First-principles data

crystal & functional & remark & log10(kf/s⁻¹) at 200 °C & log10(kf/s⁻¹) at 300 °C & log10(kf/s⁻¹) at 400 °C & log₁₀(k_−1/s⁻¹), reverse step, per site with θ = 1 for each reacting adsorbate, T = 300 °C \\
\hline
the reaction CH3CH2C* → CH3CHC* + H* on Mo(110) & harmonic transition-state theory on rev-vdW-DF2 & this method missed its lab check on barriers & 9.5 & 10.0 & 10.4 & 7.7 \\
loss of one H atom from adsorbed CH₃CH₂CHC to the Ru(0001) surface, leaving CH₂CH₂CHC* and H* & harmonic transition-state theory on r2SCAN+rVV10//rev-vdW-DF2 & the same calculation in rev-vdW-DF2 missed its lab check on barriers & 6.8 & 7.8 & 8.5 & 5.7 \\